{"formula": "Ba4Bi2O", "sg": "I4mm", "xc": "r2SCAN, at 0 K, by one route", "spontaneous polarization [μC/cm2]": 9.9}
{"formula": "orthorhombic La3AlO6", "sg": "Cmc2_1, orthorhombic", "xc": "r2SCAN+rVV10, at 0 K, by one route", "spontaneous polarization [μC/cm2]": 26.7}